DFT results

harmonic transition-state theory on r2SCAN+rVV10//rev-vdW-DF2 gives the reaction MoH(Cp)* → MoH* + (Cp)* on Mo(321) (remark: the same calculation in rev-vdW-DF2 missed its lab check on barriers; only an estimate, as no saddle converged) a log10(k1/s⁻¹), forward step, T = 200 °C of -2.4, a log10(k1/s⁻¹), forward step, T = 300 °C of 0.3, a log10(k1/s⁻¹), forward step, T = 400 °C of 2.2 and a log₁₀(k_−1/s⁻¹), reverse step, per site with θ = 1 for each reacting adsorbate, T = 300 °C of -1.1.
harmonic transition-state theory on r2SCAN+rVV10//rev-vdW-DF2 gives the reaction Ru(CH2CHCH2)2(cod)* → Ru(CH2CHCH2)(CH2CHCH)(cod)* + H* on Ru(0001) (cod: 1,5-cyclooctadiene) (remark: the same calculation in rev-vdW-DF2 missed its lab check on barriers; it probably has a faster way to split) a log10(k1/s⁻¹), forward step, T = 200 °C of 11.6, a log10(k1/s⁻¹), forward step, T = 300 °C of 11.8, a log10(k1/s⁻¹), forward step, T = 400 °C of 12.0, a log₁₀(k_−1/s⁻¹), reverse step, per site with θ = 1 for each reacting adsorbate, T = 300 °C of -16.1 and a log10 of the reaction probability per incident gas molecule at 300 °C of 0.0.